First-principles data

According to r2SCAN+rVV10, Ge3AsP2 (C2/m) has an exfoliation energy of 18.4 meV/Å², an exfoliation energy of 61 meV/atom, a layer ionisation energy of 5.77 eV and a layer electron affinity of 3.88 eV.
At the r2SCAN level, the (01-12) surface of W6Fe7 (R-3m) (ending in W2Fe2 over Fe) shows a surface energy of 3.00 J/m2.